Sr6YRh(BO3)6 [R-3], V_Rh, under the most favorable growth conditions for the defect by r²SCAN with HSE06 band edges (remark: further charges may be stable) -> formation energy with the Fermi level at midgap 1.14 eV
hexagonal pentaniobium trisilicide, Ga at infinite dilution by r²SCAN (remark: it replaces Si) -> ΔH_sol at saturation 0.59 eV, solute misfit volume 2.6 Å³ per solute atom
Ca5Si3 (101) [I4/mcm], top layer half a layer of Ca, then Ca and Si by r²SCAN -> out-of-plane displacement of outer calcium atoms (positive away from the slab centre) -0.13 angstrom
monoclinic strontium carbide (11-1), top layer Sr, then C, from the bulk band edges by HSE -> conduction band minimum below the vacuum level 0.99 eV
Zn4MnTe5 (010) [Cm], top layer Zn4MnTe5, then Zn4MnTe5, from the bulk band edges by r²SCAN+rVV10 -> valence band maximum below the vacuum level 5.46 eV
CaMg2Bi2 (10-10) [P-3m1], top layer half a layer of Ca, then MgBi, from the bulk band edges by HSE -> valence band maximum below the vacuum level 3.24 eV
BaCu4As2 [R-3m], (10-11) surface, ending in Cu over As by r²SCAN -> out-of-plane displacement of outer copper atoms (positive away from the slab centre) -0.11 angstrom
Ge2SeS [P2_1/m], V_S, under the most favorable growth conditions for the defect by r²SCAN+rVV10 with HSE06 band edges -> formation energy with the Fermi level at midgap 1.80 eV
Zn2Te3O8 [C2/c], (201) surface, ending in Te over O, O, 2 O and Zn, from the bulk band edges by r²SCAN -> conduction band minimum below the vacuum level 2.47 eV
La2MgPd4Al3 [P-4m2], (001) surface, ending in La over Al by r²SCAN -> vacuum work function 2.22 eV
Ba3Co(CN)3 [P63/m], (11-20) surface, ending in N over Ba, CN and Ba, from the bulk band edges by HSE -> conduction band minimum below the vacuum level 0.86 eV
Ag3NbS4 [P-43m], W_Nb by r²SCAN+rVV10 with HSE06 band edges -> unpaired electron count at charge +1 0.00, unpaired electron count at charge 0 1, unpaired electron count at charge -1 2
InGa2As3 [Cc], In_Ga, Wyckoff position 4a at (0.5, 0.25, -0.0), chemical potentials most favourable to the defect by r²SCAN+rVV10 with HSE06 band edges -> formation energy with the Fermi level at midgap 0.08 eV
CsKMo3O10 (011) [P-1], top layer O, then O and CsO by r²SCAN -> computed band gap at the surface 3.71 eV
CdPo [F-43m], (111) surface, ending in Po over Cd and, on the other side, ending in Cd over Po by r²SCAN+rVV10 -> averaged surface energy E_surf 0.66 J m⁻², mean tensile surface stress averaged over in-plane directions -0.3 N/m
ScPSe3S [P-1], F_Se, 2i site at (0.12, 0.54, 0.79), under the growth conditions most favorable for the defect by r²SCAN+rVV10 with HSE06 band edges -> formation energy with the Fermi level at midgap 1.37 eV